Computed values

r2SCAN+rVV10 predicts that the etch step (*O)2SiF2 + HF(g) → (*O)SiF3 + *OH (HF breaking the Si-O back bond, with a neighbouring group of the surface as the proton's relay) on a-SiO<sub>2</sub> surface, OH coverage 4.1 nm⁻² (Si site with initial d(Si–F) = 1.58, 1.58 Å and d(Si–O) = 1.59, 1.61 Å, 1.45 nm² supercell) (remark: this method missed its lab check on barriers; one patch of a glass that a learned potential made; one site of one small amorphous model; the surface is metastable, as it has a lower form) has a reverse barrier of 2.21 eV. HSE06-D3(BJ)//r2SCAN+rVV10 with a ωB97M-V cluster correction predicts that the etch step (*Si)(*SiF)2SiF + F2(g) → (*Si)(*SiF)SiF2 + *SiF2 (F2 breaking the Si-Si chain bond) on slab of Si(110) whose top-layer atoms are each capped with one F (1.25 nm² surface cell) (remark: r2SCAN+rVV10 missed its lab check on barriers; a lower path may exist; for an etchant aimed at that atom, though a free one may go elsewhere; the molecule's second half may instead land elsewhere or escape) has a reverse barrier of 7.39 eV.